compound  space group  method  bulk modulus K [GPa]
NiCuIn₄  P4/mmm  DFT-PBEsol  82
Y2ScCu2AgO6  C2  DFT-PBEsol  129
CaZnF₅  C2/c  PET-MAD-S 1.6 (machine-learned potential)  73
Sc₅Al₃N₈  P4mm  PET-MAD-S 1.6 (machine-learned potential)  211